* Au7In2Ga2 (space group C2/m), at 10 GPa: HSE06 (remark: doubtful: the cell's symmetry or starting geometry may have kept it from a lower structure) mean atomic volume 18 Å3/atom
* FInSe (space group C2/m): r²SCAN+D3(BJ) bulk modulus 30 GPa
* MnRuSi$_{4}$ (space group P4/mmm): r2SCAN density of states within about 0.2 eV of the Fermi energy 0.431 states/eV per atom
* BrCl$_{3}$Cs$_{2}$I$_{2}$Sn (space group Aem2): EV93 CBM effective mass 0.53 m_e